Calculated properties

We ran DFT (PBEsol) on ThNiAs2 (P4/nmm, No. 129) (partner: Mg(0001), face: (1 1 0)) and found that its interfacial work of adhesion W_a to (0001)-oriented magnesium, computed with the PBEsol functional is 2.03 J/m^2 and its ratio of work of adhesion to work of cohesion for the interface with Mg(0001) (DFT-PBEsol) is 1.612.
We ran DFT (PBEsol) on Lu3Rh2In3 (P-62m, No. 189) (partner: Mg(0001), face: (1 0 0)) and found that its interfacial work of adhesion W_a to (0001)-oriented magnesium, computed with the PBEsol functional is 1.78 J/m^2 and its ratio of work of adhesion to work of cohesion for the interface with Mg(0001) (DFT-PBEsol) is 1.414.